Within PBEsol, LiNbO3-type LiTaO<sub>3</sub> is found to have an electron effective mass of 1.00 electron masses.
Within r²SCAN+D3(BJ)-ATM, Zr4TiO10 (space group Immm) (remark: doubtful) is found to have an electron effective mass of 2.16 electron masses.
SnWO<sub>5</sub> (space group Pm, monoclinic) (+2.25% biaxial strain in the (010) plane, other dimensions held) was studied in r2SCAN (remark: doubtful), where its electron effective mass equals 1.04 electron masses.
monoclinic In<sub>2</sub>Ge<sub>2</sub>O<sub>7</sub> (+2.4% uniaxial strain along [001]) was studied in PBEsol, where its electron effective mass equals 0.23 electron masses.
Sr<sub>3</sub>PbF<sub>8</sub> (space group Pm-3m, cubic) was studied in PBEsol+D3, where its electron effective mass equals 1.09 electron masses.
Y<sub>2</sub>Al<sub>3</sub>BN<sub>6</sub> (space group P3m1, trigonal) was studied in RPBE, where its electron effective mass equals 0.26 electron masses.
ScPO4 (space group I-4) (+2.4% biaxial strain in the (001) plane) was studied in r2SCAN, where its electron effective mass equals 1.01 electron masses.
Within PBE, KLaHf<sub>2</sub>O<sub>6</sub> (space group Amm2, orthorhombic) (remark: doubtful) is found to have an electron effective mass of 0.78 electron masses.
NaCuH<sub>2</sub>S<sub>2</sub> (space group Pccm, orthorhombic) (+1% biaxial strain in the (010) plane) was studied in PBE, where its electron effective mass equals 0.34 electron masses.
Within PBE+D3(BJ), In<sub>3</sub>GaSe<sub>3</sub>S (space group P3m1, trigonal) (-1% biaxial strain in the (0001) plane) is found to have an electron effective mass of 0.10 electron masses.
Within PBEsol, orthorhombic NbPO5 (space group Pnma) (-2% uniaxial strain along [100]) is found to have an electron effective mass of 0.81 electron masses.
Within PBEsol, InAlN<sub>2</sub> (space group P-6m2, hexagonal) is found to have an electron effective mass of 0.14 electron masses.